Simulation summary

LDA predicts that Co2 Fe1 Ni1 (P4/mmm) (uniaxial strain ∥ [100]: +2%) has a cell volume per atom of 10.2 Å^3/atom.

PBEsol predicts that Ce1 Fe4 La1 (F-43m) (remark: doubtful) has a density of states N(E) averaged over approximately EF ± 0.2 eV of 1.435 states/eV per atom, a spin polarization near the Fermi level of -51.95 % and a highest spin moment of any atom of 1.722 μ_B.